DFT results

## NiZrP2 (space group P4/nmm)
AM05 results
calculated band gap: 0.0 eV